PBEsol run on monoclinic ordered Sn0.25Si0.75 (space group Cm), (001) plane strained biaxially by -1.5% finished: total energy per atom referenced to zero strain = 4.949 meV per atom, mean in-plane stress σ_∥ (positive = tensile) = -2.317 GPa
r2SCAN run on B3 BeS, (110) plane strained biaxially by -2% finished: total energy per atom referenced to zero strain = 8.502 meV per atom, mean in-plane stress σ_∥ (positive = tensile) = -4.722 GPa
PBEsol run on trigonal Hg5MgSe4Te2 (space group P3m1), (0001) plane strained biaxially by -1% finished: total energy per atom referenced to zero strain = 1.485 meV per atom, mean in-plane stress σ_∥ (positive = tensile) = -0.787 GPa
r2SCAN+D3(BJ) run on rhombohedral MgSrC2O6 (space group R-3), (0001) plane strained biaxially by +2% finished: total energy per atom referenced to zero strain = 5.534 meV per atom, mean in-plane stress σ_∥ (positive = tensile) = 3.879 GPa
r2SCAN+D3(BJ)-ATM run on rhombohedral Sn3TeSe8 (space group R-3m), [11-20], [0001] shear strain component = +1.5% finished: total energy per atom referenced to zero strain = 0.134 meV per atom, shear stress τ = 0.108 GPa
r2SCAN run on hexagonal MoMgN2 (space group P63/mmc), +1% strain applied along the [0001] axis finished: total energy per atom referenced to zero strain = 1.541 meV per atom, uniaxial normal stress (compression negative) = 5.283 GPa
SevenNet-0 (machine-learned potential) run on hexagonal MnCoGe (space group P63/mmc), +3% uniaxial strain along [11-20], other dimensions held finished: total energy per atom referenced to zero strain = 8.086 meV per atom, uniaxial normal stress (compression negative) = 6.670 GPa
r2SCAN run on rhombohedral Ga5P2As2Sb (space group R3m), +1% biaxial strain parallel to (10-10), zero out-of-plane strain finished: total energy per atom referenced to zero strain = 2.550 meV per atom, mean in-plane stress σ_∥ (positive = tensile) = 1.709 GPa
r2SCAN+rVV10 run on BaSrSn2N4 (space group I-4), +1% uniaxial strain along [110], other dimensions held finished: total energy per atom referenced to zero strain = 0.833 meV per atom, uniaxial normal stress (compression negative) = 1.517 GPa
PBEsol run on rhombohedral In2Zn2MgO6 (space group R3m), (11-20) plane strained biaxially by +1% finished: total energy per atom referenced to zero strain = 1.390 meV per atom, mean in-plane stress σ_∥ (positive = tensile) = 1.761 GPa
LDA run on rhombohedral ZrSHCl (space group R3m), -2.4% strain applied along the [1-100] axis finished: total energy per atom referenced to zero strain = 5.470 meV per atom, uniaxial normal stress (compression negative) = -4.671 GPa
MACE-MPA-0+D3(BJ) (machine-learned potential) run on rhombohedral NiBa3O4 (space group R-3c), +2.4% strain applied along the [11-20] axis finished: total energy per atom referenced to zero strain = 2.999 meV per atom, uniaxial normal stress (compression negative) = 2.035 GPa
MACE-MPA-0 (machine-learned potential) run on trigonal Al5GaN5P (space group P3m1), (0001) plane strained biaxially by +3% finished: total energy per atom referenced to zero strain = 19.52 meV per atom, mean in-plane stress σ_∥ (positive = tensile) = 8.595 GPa
PET-MAD-S 1.6 (machine-learned potential) run on tetragonal PbO2 (space group I41/amd), (100) plane strained biaxially by -3% finished: total energy per atom referenced to zero strain = 20.38 meV per atom, mean in-plane stress σ_∥ (positive = tensile) = -7.280 GPa
r2SCAN run on monoclinic Ga2Cu2STe3 (space group C2), [100], [010] shear strain component = +1.8% finished: total energy per atom referenced to zero strain = 1.063 meV per atom, shear stress τ = 0.761 GPa
TM run on tetragonal AlGa2P3 (space group I-4m2), (001) plane strained biaxially by +1.5% finished: total energy per atom referenced to zero strain = 3.330 meV per atom, mean in-plane stress σ_∥ (positive = tensile) = 1.955 GPa
GFN1-xTB (tight binding) run on β-Si3N4, -2.25% strain applied along the [11-20] axis finished: total energy per atom referenced to zero strain = 4.103 meV per atom, uniaxial normal stress (compression negative) = -5.079 GPa
r2SCAN+rVV10 run on rhombohedral Sc2SeTe2 (space group R-3m), [1-100], [11-20] shear strain component = +1.5% finished: total energy per atom referenced to zero strain = 0.653 meV per atom, shear stress τ = 0.508 GPa
r2SCAN run on tetragonal Mg4CsPAs2 (space group P4/mmm), (100) plane strained biaxially by -1% finished: total energy per atom referenced to zero strain = 1.236 meV per atom, mean in-plane stress σ_∥ (positive = tensile) = -0.766 GPa
rVV10 run on trigonal TiHf2S6 (space group P-3m1), +2% biaxial strain parallel to (0001), zero out-of-plane strain finished: total energy per atom referenced to zero strain = 8.638 meV per atom, mean in-plane stress σ_∥ (positive = tensile) = 3.055 GPa
N12 run on rhombohedral GaInNAs (space group R3m), (0001) plane strained biaxially by -3% finished: total energy per atom referenced to zero strain = 17.18 meV per atom, mean in-plane stress σ_∥ (positive = tensile) = -4.788 GPa
r2SCAN+rVV10 run on Pb5S2Se2Te (space group R3m), +2% uniaxial strain along [0001], other dimensions held finished: total energy per atom referenced to zero strain = 2.741 meV per atom, uniaxial normal stress (compression negative) = 1.467 GPa
SevenNet-0 (machine-learned potential) run on tetragonal Al4Ir6VTa (space group I4/mmm), +2.4% strain applied along the [001] axis finished: total energy per atom referenced to zero strain = 2.431 meV per atom, uniaxial normal stress (compression negative) = 2.453 GPa
r2SCAN run on triclinic InPS3Se (space group P1), uniaxial ε_[001] = +3%, ε_⊥ = 0 finished: total energy per atom referenced to zero strain = 3.058 meV per atom, uniaxial normal stress (compression negative) = 1.202 GPa